Computed values

ωB97M-V/C-PCM//B3LYP-D4 run on H₃O⁺-mediated Sn–O bond hydrolysis in Sn(OH)₃–OSn(OH)₃ (SnO₂ cluster model) in aqueous solution, 2 further explicit waters, etchant at 1 mol/L, hydrolysis (remark: this method missed its lab check; in ωB97M-V/SMD it lies below a neighboring minimum, so is no barrier from that side; includes the metal's uptake of water; the metal may hold too few waters; forms with a further bridge, which can be much lower, were left out) finished: ΔG(separated reactants → TS) at 25 °C for Sn–O rupture = -43.1 kJ/mol
PBE0-D3(BJ)/SMD//B3LYP-D4 run on the aqueous cleavage of the Sc-O bond of Sc(OH)F(H2O)-OSc(OH)2(H2O) (a cluster model of Sc2O3) by OH⁻, 3 further explicit waters, etchant at 1 mol/L, hydrolysis (remark: this method missed its lab check; includes the metal's uptake of water; the metal may hold too few waters; forms with a further bridge, which can be much lower, were left out) finished: ΔG(separated reactants → TS) at 25 °C for Sc–O rupture = -39.3 kJ/mol, G(product complex) − G(separated reactants) at 25 °C = -53.5 kJ/mol